DFT results

We ran LAK on r²SCAN geometries on a Zn atom (bonded to 3 O; to 4 O without the defect; 1.69 Å from the defect) at an O vacancy holding one H (charge -1; as H on metal; the missing O was bonded to 2 In and 1 Zn; nearest metals Zn at 1.7 Å, In at 1.7 Å, In at 2.3 Å, Zn at 3.2 Å and In at 3.3 Å) in amorphous InGaZnO4 of low density (5.53 g/cm³) (remark: such values missed their lab check; a learned potential made the glass; metals trap two of the electrons, and in HSE06 such forms are almost never as stable as charge +1; the sign means little, as η is near 1) and found that its quadrupole coupling C_Q of ⁶⁷Zn is 10.8 MHz.